At the PBEsol level, Fe9Al2In (space group #164) shows a volume per atom of 12 Å³ per atom.
According to MS0, NbMoMgC (space group #164) has a volume per atom of 15 Å³ per atom.
According to PBEsol, Ti3Ru (space group #225) (at 7.5 GPa) has a volume per atom of 14 Å³ per atom.
According to SevenNet-0 (machine-learned potential), WAl2Mo2C5 (space group #160) has a volume per atom of 10 Å³ per atom.